Calculations on C$_{10}$H$_{10}$Cl$_4$N$_2$Pt (space group C2/m) with HSE06+D3(BJ) yield a calculated direct gap E$_g$,dir of 2.024 eV.
With PBEsol, we obtain for PbBi$_2$O$_4$ (space group C2/m) a calculated direct gap E$_g$,dir of 1.214 eV.
With GW (G0W0@PBEsol), we obtain for Ga$_6$PAs$_5$ (space group C2) a calculated direct gap E$_g$,dir of 1.421 eV.
With HISS, we obtain for Sc3Cu3SeS5 (space group P31m) a calculated direct gap E$_g$,dir of 3.094 eV and a hole eff. mass (directional harmonic avg.) of 1.045 m_0.
Calculations on MgGaSiN$_3$ (space group Cc) (+2% biaxial strain in the (001) plane, other dimensions held) with HSE06 yield a calculated direct gap E$_g$,dir of 4.704 eV, a hole eff. mass (directional harmonic avg.) of 1.234 m_0, an E$_{strained}$ − E$_{unstrained}$ of 12.39 meV atom⁻¹ and an average of the two in-plane principal stresses (tension taken as positive) of 8.914 GPa.
Calculations on MgZnS$_2$ (space group P$\bar{4}$m2) (-0.75% biaxial strain in the (001) plane) with DD-r2SCANH yield a calculated direct gap E$_g$,dir of 4.587 eV.
With r2SCAN+D3(BJ), we obtain for PbO$_2$ (space group I4$_1$/amd) (remark: doubtful: the gap is so narrow that the bands may be crossed or inverted) a calculated direct gap E$_g$,dir of 0.499 eV.
Calculations on PbZn5Se4Te2 (space group P3m1) (on the lattice of PbCd5Se4Te2) with HSE06 (remark: doubtful: a control may not isolate what it is meant to, or may not be quite as described) yield a calculated direct gap E$_g$,dir of 0.377 eV.
With PBEsol, we obtain for CdHgZn6Te8 (space group Cm) a calculated direct gap E$_g$,dir of 0.626 eV.
With HSE06, we obtain for Sn2GeS6 (space group R-3) (at 4 GPa) a calculated direct gap E$_g$,dir of 2.113 eV.
With r²SCAN, we obtain for In$_2$Se$_5$ (space group Cc) a calculated direct gap E$_g$,dir of 1.542 eV.
Calculations on SbSe2 (space group C2/m) (+2% biaxial strain in the (001) plane) with DD-RSH-CAM yield a calculated direct gap E$_g$,dir of 1.087 eV.
With r2SCAN+rVV10, we obtain for AuCoO$_2$ (space group P6$_3$/mmc) (-0.75% uniaxial strain along [0001]) a calculated direct gap E$_g$,dir of 1.408 eV.
Calculations on YBrClI (space group P-1) (-1% uniaxial strain along [010]) with MS1 yield a calculated direct gap E$_g$,dir of 3.022 eV.
Calculations on Sr2TaNO3 (space group Immm) (at 8 GPa) with r²SCAN yield a calculated direct gap E$_g$,dir of 0.978 eV.
With PBEsol, we obtain for Cs$_3$TaSeTe$_3$ (space group R3m) a calculated direct gap E$_g$,dir of 1.640 eV.